Computed values

Compound, System, Theory, Remark, Result
clean (110) surface of molybdenum, "reaction [C5H14NSi]* + Si(OH)(OtBu)3 → OH* + [C5H14NSi]Si(OtBu)3* (Si(OH)(OtBu)3 = tris(tert-butoxy)(hydroxy)silane) at a full inhibitor layer of (dimethylamino)trimethylsilane (bound by SiMe3(NMe2) → SiC5H14N* + ½ H2; 2.0 per nm²), surface cell area 1.54 nm²", optB88-vdW//r2SCAN+rVV10, "not checked against measurements; from a constrained structure, not a true saddle", transition-state energy (relative to the separated reactants) 2.96 eV; activation barrier (from the adsorbed state) 3.95 eV
"W(110)-(2×1)-O (0.5 ML, threefold hollow sites)", "reaction Hf(NMe2)4 → Hf(NMe2)3* + NMe2* (Hf(NMe2)4 = tetrakis(dimethylamido)hafnium) at a full inhibitor layer of aniline (bound by aniline → C6H6N* + ½ H2; 3.5 per nm²), less one molecule per cell,, supercell area 1.70 nm², p_gas = 10 Pa", transition-state theory on optB88-vdW//r2SCAN+rVV10, "not checked against measurements; from a constrained structure, not a true saddle; the product can fall back, so it assumes a further step that takes 1 s; with estimated vibrations", "log10 of the net rate per site in s⁻¹, ignoring competing reactions (150 °C) -16.2; log10 of the net rate per site in s⁻¹, ignoring competing reactions (250 °C) -16.9; log10 of the net rate per site in s⁻¹, ignoring competing reactions (350 °C) -17.4"
hydroxyl-covered hexagonal La2O3(0001) (OH coverage 10.0 nm⁻²), "reaction O-H* + HfCl4 → O-HfCl3* + HCl, supercell area 1.20 nm², p_gas = 10 Pa", transition-state theory on ωB97M-V//r2SCAN+rVV10, "r2SCAN+rVV10 missed its lab check on sticking probabilities; a higher saddle may lie on the way; includes a rearrangement of the surface; other bonds change too; the saddle may be that of another motion; the slab has a lower form; the surface has many forms, and lower ones may exist", "log10 of the net rate per site in s⁻¹, ignoring competing reactions (250 °C) 0.9; log10 of the net rate per site in s⁻¹, ignoring competing reactions (350 °C) 3.2; log10 of the net rate per site in s⁻¹, ignoring competing reactions (450 °C) 4.0"
"amorphous TiO2 with 4.1 OH per nm², carrying the product of O-H* + Ru(chd)(CO)3 → O-Ru(CO)3(chd·H)*", "H2 adsorbed, surface cell area 1.46 nm²", HSE06-D3(BJ)//r2SCAN+rVV10, not checked against measurements; one patch of a glass that a learned potential made, molecular adsorption energy (negative if bound) -0.15 eV
native-oxide model for ruthenium consisting of a disordered RuO2 layer on Ru(0001) with 3.8 OH per square nanometre, "reaction Ru(tmm)(CO)3 → Ru(tmm)(CO)2* + CO (Ru(tmm)(CO)3 = tricarbonyl(trimethylenemethane)ruthenium) at a full inhibitor layer of pyridine (bound by pyridine → pyridine*; 1.9 per nm²), less one molecule per cell,, surface cell area 1.57 nm²", optB88-vdW//r2SCAN+rVV10, "not checked against measurements; from a constrained structure, not a true saddle; its electronic state is in doubt; one patch of a glass that a learned potential made; the products lie above the transition state", "transition-state energy (relative to the separated reactants) -0.15 eV; shift of the transition-state energy by the inhibitor (inhibited less uninhibited surface, each at its best site) -0.44 eV"
bare amorphous HfO2, "methoxo(methyl)bis(methylcyclopentadienyl)hafnium adsorbed, 1.19 nm² cell", transition-state theory on optB88-vdW//r2SCAN+rVV10, not checked against measurements; crowded by its periodic images; one patch of a glass that a learned potential made; the adsorbed molecule has a nearly broken bond, Arrhenius activation energy of molecular desorption (250 °C) 2.69 eV; log10 of the rate constant of molecular desorption in s⁻¹ (150 °C) -11.7; log10 of the rate constant of molecular desorption in s⁻¹ (250 °C) -5.5; log10 of the rate constant of molecular desorption in s⁻¹ (350 °C) -1.4; log10 of the rate constant of molecular desorption in s⁻¹ (450 °C) 1.6
clean (111) surface of platinum, "reaction Hf(NMe2)4 → C8H23HfN4* + H* (by C-H scission; Hf(NMe2)4 = tetrakis(dimethylamido)hafnium) at a full inhibitor layer of butanal (bound by butanal → C4H7O* + ½ H2; 5.4 per nm²), less one molecule per cell,, supercell area 1.67 nm², p_gas = 10 Pa", transition-state theory on rev-vdW-DF2//r2SCAN+rVV10, not checked against measurements; the reference layer relaxed to a lower form; with estimated vibrations, Arrhenius activation energy of the reaction from the adsorbed state (250 °C) 0.87 eV; log10 of the rate constant of the reaction from the adsorbed state in s⁻¹ (250 °C) 0.8; log10 of the reaction probability per collision (250 °C) -14.2
"β-Si3N4(0001) with 6.0 OH and 6.0 NH per nm², carrying the product of O-H* + Mo(NtBu)2(NMe2)2 → O-Mo(NtBu)2(NMe2)* + HNMe2", "reaction Mo(NtBu)2(NMe2)* + H2 → MoH(NtBu)2* + HNMe2, supercell area 1.50 nm², p_gas = 10 Pa", transition-state theory on ωB97M-V//r2SCAN+rVV10, not checked against measurements; the adsorbed and transition states count from slightly different forms of the surface; the precursor's own reaction is doubtful; the reference surface relaxed to a lower form; the slab has a lower form, Arrhenius activation energy of the reaction from the adsorbed state (250 °C) 1.55 eV; log10 of the rate constant of the reaction from the adsorbed state in s⁻¹ (250 °C) -4.5
"Ge(100)-(2×1), with one H on each dimer atom", "reaction Ge-H* + SiHCl3 → Ge-Cl* + SiH2Cl2, 1.28 nm² cell, gas at 10 Pa", transition-state theory on optB88-vdW//r2SCAN+rVV10, r2SCAN+rVV10 missed its lab check on sticking probabilities, "log10 of the net rate per site in s⁻¹, ignoring competing reactions (150 °C) -9.9; log10 of the net rate per site in s⁻¹, ignoring competing reactions (250 °C) -7.9; log10 of the net rate per site in s⁻¹, ignoring competing reactions (350 °C) -6.6; log10 of the net rate per site in s⁻¹, ignoring competing reactions (450 °C) -5.6"
bare Rh(111), "HfCl4 adsorbed on a full inhibitor layer of aniline (bound by aniline → C6H6N* + ½ H2; 3.0 per nm²), less one molecule per cell,, 0.99 nm² cell", transition-state theory on r2SCAN+rVV10, "not checked against measurements; r2SCAN+rVV10's magnetism here may be an artefact; the inhibitors move aside, over an unknown barrier; with estimated vibrations", Arrhenius activation energy of molecular desorption (250 °C) 1.89 eV; log10 of the prefactor of molecular desorption in s⁻¹ (250 °C) 17.5; log10 of the rate constant of molecular desorption in s⁻¹ (150 °C) -5.1; log10 of the rate constant of molecular desorption in s⁻¹ (250 °C) -0.8; log10 of the rate constant of molecular desorption in s⁻¹ (350 °C) 2.2
bare TiN(100), "diethylzinc adsorbed on a full inhibitor layer of butanethiol (bound by BuSH → C4H9S* + ½ H2; 5.6 per nm²), 1.78 nm² cell, gas at 10 Pa", transition-state theory on optB88-vdW//r2SCAN+rVV10, not checked against measurements; its electronic state is in doubt; the reference layer relaxed to a lower form; with estimated vibrations, "log10 of the equilibrium fractional coverage by the intact molecule, ignoring reactions (250 °C) -9.1"
Ru(0001) + (2×2)-O_hcp at θ = 1/4, "HfCl4 adsorbed on a full inhibitor layer of butanethiol (bound by BuSH → C4H9S* + ½ H2; 5.7 per nm²), less one molecule per cell,, supercell area 1.76 nm², p_gas = 10 Pa", transition-state theory on optB88-vdW//r2SCAN+rVV10, not checked against measurements; the reference layer relaxed to a lower form; with estimated vibrations, "log10 of the equilibrium fractional coverage by the intact molecule, ignoring reactions (250 °C) -8.5"
pristine (110) surface of NiAl, "reaction Hf(MeCp)2Me(OMe) → Hf(MeCp)2(OMe)* + Me* (Hf(MeCp)2Me(OMe) = methoxo(methyl)bis(methylcyclopentadienyl)hafnium), surface cell area 0.92 nm²", rev-vdW-DF2//r2SCAN+rVV10, not checked against measurements, "reaction energy (from the separated reactants to the adsorbed products, with the surface annealed) -0.73 eV"
Co(0001) with 1 ML of H in fcc hollow sites, "MoO2Cl2 adsorbed, surface cell area 0.84 nm²", RPBE//r2SCAN+rVV10, not checked against measurements, molecular adsorption energy (negative if bound) 0.26 eV
"amorphous Al2O3 with 7.2 OH/nm², functionalized by O-H* + MoO2Br2 → O-MoO2Br* + HBr", "reaction MoO2Br* + H2 → MoHOBr(OH)*, supercell area 1.11 nm², p_gas = 10 Pa", transition-state theory on HSE06-D3(BJ)//r2SCAN+rVV10, not checked against measurements; one patch of a glass that a learned potential made; the slab has a lower form; with estimated vibrations, log10 of the rate constant of the reaction from the adsorbed state in s⁻¹ (250 °C) -4.9
"Si(100)-(2×1) with two H per dimer, one on each dimer atom", "H2 adsorbed on a full inhibitor layer of butylphosphonic acid (bound by BuPO3H2 + H* → PC4H10O3* + H2; 5.1 per nm²), surface cell area 1.18 nm²", HSE06-D3(BJ)//r2SCAN+rVV10, r2SCAN+rVV10 missed its lab check on layers' densities and losses, molecular adsorption energy (negative if bound) -0.07 eV
"amorphous MoO3 with 4.1 OH per nm² (a model of molybdenum's native oxide), carrying the product of Mo(MeCp)(CO)2(NO) → Mo(MeCp)(CO)(NO)* + CO", "H2 adsorbed, surface cell area 1.46 nm²", transition-state theory on HSE06-D3(BJ)//r2SCAN+rVV10, not checked against measurements; its electronic state is in doubt; one patch of a glass that a learned potential made; the precursor's own reaction is doubtful, log10 of the rate constant of molecular desorption in s⁻¹ (150 °C) 12.9; log10 of the rate constant of molecular desorption in s⁻¹ (250 °C) 12.9; log10 of the rate constant of molecular desorption in s⁻¹ (350 °C) 13.0; log10 of the rate constant of molecular desorption in s⁻¹ (450 °C) 13.0
OH-terminated amorphous SiO2 (4.1 OH nm⁻²), "reaction O-[C5H10F3Si]* + MoO2Cl2 → O-MoOCl2(O[C5H10F3Si])* at a full inhibitor layer of (dimethylamino)dimethyl(3,3,3-trifluoropropyl)silane (bound by SiMe2(C2H4CF3)(NMe2) + H* → SiC5H10F3* + C2H7N; 2.1 per nm²), less one molecule per cell,, supercell area 1.45 nm², p_gas = 10 Pa", transition-state theory on rev-vdW-DF2//r2SCAN+rVV10, "not checked against measurements; one patch of a glass that a learned potential made; the product can fall back, so it assumes a further step that takes 1 s; the slab has a lower form; with estimated vibrations", "log10 of the net rate per site in s⁻¹, ignoring competing reactions (250 °C) -11.9; log10 of the net rate per site in s⁻¹, ignoring competing reactions (400 °C) -11.5; log10 of the net rate per site in s⁻¹, ignoring competing reactions (550 °C) -12.1"
"native oxide of tungsten, modeled as amorphous WO3 with 4.1 OH per nm²", "reaction O-H* + MoCl5 → O-MoCl4* + HCl at a full inhibitor layer of acetic acid (bound by AcOH + OH* → C2H3O2* + H2O; 3.4 per nm²), supercell area 1.46 nm², p_gas = 10 Pa", transition-state theory on rev-vdW-DF2//r2SCAN+rVV10, "not checked against measurements; a product has no bond to the surface, and might desorb; a surface atom is drawn up, over an unknown barrier; an unconfirmed saddle; may be too low, as electrons probably enter the slab's coarsely sampled conduction band; one patch of a glass that a learned potential made; with estimated vibrations", "log10 of the net rate per site in s⁻¹, ignoring competing reactions (250 °C) -9.0; log10 of the net rate per site in s⁻¹, ignoring competing reactions (400 °C) -7.1; log10 of the net rate per site in s⁻¹, ignoring competing reactions (550 °C) -5.8"
clean (111) surface of copper, "reaction [C4H9S]* + Ru(dmpd)2 → dmpd* + [C4H9S]Ru(dmpd) (Ru(dmpd)2 = bis(2,4-dimethylpentadienyl)ruthenium) at a full inhibitor layer of butanethiol (bound by BuSH → C4H9S* + ½ H2; 6.1 per nm²), less one molecule per cell,, surface cell area 1.48 nm²", optB88-vdW//r2SCAN+rVV10, "not checked against measurements; an inhibitor lifts off the surface, over an unknown barrier; from a constrained structure, not a true saddle", transition-state energy (relative to the separated reactants) 3.85 eV; activation barrier (from the adsorbed state) 4.67 eV
"bare TaN(100), cubic phase, distorted", "reaction MoO2Cl2 → MoOCl2* + O* at a full inhibitor layer of pyridine (bound by pyridine → C5H4N* + ½ H2; 5.2 per nm²), surface cell area 1.54 nm²", optB88-vdW//r2SCAN+rVV10, not checked against measurements; the ideal slab's distortion is peculiar to this cell; the reference layer relaxed to a lower form, "transition-state energy (relative to the separated reactants) 0.56 eV; shift of the transition-state energy by the inhibitor (inhibited less uninhibited surface, each at its best site) 5.38 eV; reaction energy (from the separated reactants to the adsorbed products) -0.89 eV"
"wurtzite CoO(0001) with 5.7 bridging OH per nm² (a model of cobalt's native oxide), carrying the product of O-H* + Mo(NtBu)2(NMe2)2 → O-Mo(NtBu)2(NMe2)* + HNMe2", "H2 adsorbed, surface cell area 1.40 nm²", transition-state theory on r2SCAN+rVV10, not checked against measurements; the reference surface relaxed to a lower form, log10 of the prefactor of molecular desorption in s⁻¹ (250 °C) 12.3; log10 of the rate constant of molecular desorption in s⁻¹ (150 °C) 12.5; log10 of the rate constant of molecular desorption in s⁻¹ (250 °C) 12.5; log10 of the rate constant of molecular desorption in s⁻¹ (350 °C) 12.4; log10 of the rate constant of molecular desorption in s⁻¹ (450 °C) 12.4
OH-terminated amorphous InGaZnO4 (6.9 OH nm⁻²), "reaction O-H* + Hf(MeCp)2Me(OMe) → O-Hf(MeCp)2Me* + MeOH (Hf(MeCp)2Me(OMe) = methoxo(methyl)bis(methylcyclopentadienyl)hafnium), supercell area 1.16 nm², p_gas = 10 Pa", transition-state theory on rev-vdW-DF2//r2SCAN+rVV10, this method missed its lab check on sticking probabilities; one patch of a glass that a learned potential made; the slab has a lower form; with estimated vibrations, Arrhenius activation energy of the reaction from the adsorbed state (250 °C) 0.40 eV; log10 of the rate constant of the reaction from the adsorbed state in s⁻¹ (250 °C) 9.9; log10 of the reverse rate constant in s⁻¹ (250 °C) 6.1; log10 of the reaction probability per collision (250 °C) -0.7
H-terminated Si0.5Ge0.5(100)-(2×1) (one H per dimer atom), "reaction Ge-H* + Si3H8 → Ge-SiH2(SiH3)* + SiH4, surface cell area 1.22 nm²", rev-vdW-DF2//r2SCAN+rVV10, not checked against measurements; one random arrangement of the alloy, reaction energy (from the separated reactants to the adsorbed products) -0.71 eV; reaction energy (from the separated reactants to the separated products) -0.55 eV; desorption energy of the gaseous product 0.16 eV